Compound, Space group, System, Functional, Remark, Result
Zn₆Cr, "I4/mmm, tetragonal", -, HSE06, -, electronic density of states near the Fermi level (within about 0.4 eV) 0.271 states/eV per atom; largest local magnetic moment (spin contribution) 3.385 Bohr magnetons
yttrium hexaboride, "Pm3̄m, cubic", "Nb_{Y}, 1 in 8", PBEsol, -, lattice parameter a 4.079 angstrom; average distance from the dopant site to its 24 nearest neighbors 3.066 angstrom; ΔV_atom/V_atom 0.304 %
Cu7GaAl4, P-1, "(001) surface, 12.6 Å film", HSE06, -, calculated band gap 0.00 eV
Hf3NbCN2, I4mm, "(100) surface, 11.2 Å film", BEEF-vdW, doubtful: it includes the strain energy of another functional's geometry, γ_surf 1.66 J m-2
CaOCl, C2/m, "sheet, 2 layers", r²SCAN+D3(BJ)-ATM, -, ionisation energy 7.70 eV
PuRb₂O₂Cl₄, "C2/m, monoclinic", "N_{O}, 25% N", r²SCAN, -, calculated occupied-unoccupied gap 0.739 eV
ordered Ga₀.₇₅Al₀.₂₅As₀.₅Sb₀.₅, "Cm, monoclinic", "(010) face, 10.5 Å film", HSE06, -, calculated lowest direct band-gap energy E_dir 1.195 eV
Rh₂SrAs₂, "P2₁/c, monoclinic", "(001) face, 12.6 Å film", r²SCAN, -, vacuum work function 4.08 eV
wolframite-type scandium tantalate, "P2/c, monoclinic", "Al_{Sc}, 1 in 4", HSE06, -, energy of substitution 2.32 eV
InAu₂Mg₃, "Pmc2₁, orthorhombic", "Zn_{In}, 1 in 4", PBEsol, -, electronic density of states near the Fermi level (within about 0.4 eV) 0.294 states/eV per atom
Bi₂Se₂Te, "Immm, orthorhombic", "(010) face, 8.7 Å film", HSE06, -, electron affinity χ 4.84 eV
MoRhP, Pnma, "neutral Rh vacancy, 24-atom cell", r²SCAN+SOC, -, electronic density of states near the Fermi level (within about 0.4 eV) 0.518 states/eV per atom
niobium carbide, "P6₃/mmc, hexagonal", "substitutional vanadium on the niobium site (site 1 of 2), 1 in 24", optPBE-vdW, -, electronic density of states near the Fermi level (within about 0.4 eV) 0.404 states/eV per atom
Ti3AuAl2, Cmmm, "(100) surface, 7.8 Å film", HSE06, doubtful: it includes the strain energy of another functional's geometry, γ_surf 1.89 J m-2
ordered Cs₀.₅Rb₀.₅MgBi, "P4mm, tetragonal", "neutral Rb_{Cs}, 48-atom cell, from the pure elements", HSE06, doubtful: it includes the strain energy of another functional's geometry, defect formation enthalpy ΔH_f 0.03 eV
LuLa₃O₆, "Cm, monoclinic", -, PBEsol, -, low-frequency dielectric constant 25.1